First-principles data

Compound & Symmetry & Case & Functional & Remark & Result & measured \\
\hline
Hf3ZrCN3 & Pm-3m, No. 221 & - & SevenNet-l3i5 (machine-learned potential) & - & volume 12 Å³/atom & - \\
SrOF & C2/m, No. 12 & - & PBEsol & - & calculated band gap 3.4 eV & - \\
Rh4ZnGe2 & P4/mmm, No. 123 & - & HSE06 & - & density of states within about 0.2 eV of the Fermi level 0.261 states/eV per atom & - \\
MgZr2Ti & P4/mmm, No. 123 & - & OFR2 & - & formation energy 0.0 eV/atom & - \\
MoAl5 & P-62m, No. 189 & - & PBEsol & without LO-TO splitting & highest zone-center phonon frequency 356 cm-1 & - \\
LaScIn & P4/nmm, No. 129 & - & PET-OMAD-S (machine-learned potential) & - & elastic constant C11 66.92 GPa; elastic constant C12 40.31 GPa; elastic constant C13 39.27 GPa; elastic constant C33 72.64 GPa; elastic constant C44 -10.58 GPa & - \\
Ga4Sn & C2/m, No. 12 & - & HSE06 & - & calculated band gap 0.0 eV & - \\
Ag2BrI3 & Pm & - & LDA & - & density of states within about 0.4 eV of the Fermi level 0.575 states/eV per atom & - \\
Ni2In2SnSb & P-4m2 & - & HSE06 & - & density of states within about 0.2 eV of the Fermi level 0.332 states/eV per atom & - \\
Mg2HfZr3In6 & I4mm & at 1.5 GPa & r²SCAN & without LO-TO splitting & highest zone-center phonon frequency 237 cm-1 & - \\
AgAuS2 & C2/m, No. 12 & - & r²SCAN-L & doubtful: it includes the strain energy of another functional's geometry & formation energy -0.1 eV/atom & - \\
C4BiSbO6 & Cm, No. 8 & - & rVV10 & - & hole mass (harmonic mean over directions) 0.695 m_e; shear modulus (Hill average) 19.68 GPa; Young's modulus (Hill average) 51.35 GPa; highest zone-centre vibration of the computed cell 1735 cm⁻¹; energy of mixing from C2BiO3 and C2SbO3 in the C2/m structure 0.188 meV/atom; Poisson's ratio (Hill average) 0.304 & - \\
Ba3SrBi2O & Immm, No. 71 & - & r²SCAN+rVV10 & - & volume 35 Å³/atom & - \\
BaAuGe3 & I4mm, No. 107 & - & PBEsol & - & lowest optical phonon at the zone centre (negative if imaginary) 76.81 cm⁻¹ & - \\
NiPdZn2As2 & P-4m2 & +1.5% uniaxial strain along [100], other dimensions held & PET-OMat-S (machine-learned potential) & without LO-TO splitting & highest zone-center phonon frequency 210 cm-1 & - \\
Ag2CdVTe4 & I-42m, No. 121 & under uniaxial strain of -1.5% in the [001] direction, other dimensions fixed & r²SCAN & - & mean distance to the nearest neighbour 2.657 Å; shortest distance from V to its first shell of neighbours 2.578 Å; longest distance from V to its first shell of neighbours 2.578 Å & - \\
MnCo2Ge & Fm-3m, No. 225 & -0.8% strain applied along the [111] axis & rev-vdW-DF2+SOC & - & density of states within about 0.2 eV of the Fermi level 0.311 states/eV per atom; largest spin moment on one atom 2.995 μB; largest orbital moment on one atom, in size 0.029 μB & unstrained MnCo2Ge (L21, Fm-3m): ordered moment 3.6 μB (for Mn) \\
CdBe4S4Se & R3m, No. 160 & - & r²SCAN & without LO-TO splitting & highest zone-center phonon frequency 639 cm-1 & - \\
Co3InN & Pm-3m, No. 221 & - & r²SCAN & - & formation energy 0.0 eV/atom & - \\
Rb4AuI3 & Cmmm, No. 65 & - & WC & doubtful & hole mass (harmonic mean over directions) 4.204 m_e & - \\
V4GaSi & P4/mmm, No. 123 & - & vdW-DF-cx & - & density of states within about 0.2 eV of the Fermi level 0.782 states/eV per atom & - \\
CsHO & Cmc21, No. 36 & fixed RbHO cell & HSE06 & - & calculated smallest direct gap 5.411 eV & - \\
Mn2Pb3Se2Te3 & R3m, No. 160 & - & r²SCAN+rVV10 & not the ground state & hole mass (harmonic mean over directions) 0.131 m_e; largest spin moment on one atom 4.638 μB & - \\
Ru2NiPtO8 & Immm, No. 71 & - & r²SCAN & - & net magnetic moment 0.1 μB/atom & - \\